First-principles data

According to r2SCAN+rVV10, a free-standing (100) film of 6 cation layers cut from polar orthorhombic (Pca21) ZrO2 (polar axis c, at -1.5% biaxial strain, bare) (remark: not checked against measurements) has a spacing between cation layers 1 and 2 (counted from the surface, mean of both faces) of 2.705 Å, a spacing between cation layers 2 and 3 (counted from the surface, mean of both faces) of 2.689 Å and a spacing between cation layers 3 and 4 (counted from the surface, mean of both faces) of 2.680 Å.
According to r2SCAN+rVV10, a free-standing (100) film of 6 cation layers cut from monoclinic (P21/c) HfO2 (with 1 H2O taken up on each face per 27 Å² cell) (remark: not checked against measurements) has a spacing between cation layers 1 and 2 (counted from the surface, mean of both faces) of 2.242 Å, a spacing between cation layers 2 and 3 (counted from the surface, mean of both faces) of 2.782 Å and a spacing between cation layers 3 and 4 (counted from the surface, mean of both faces) of 2.235 Å.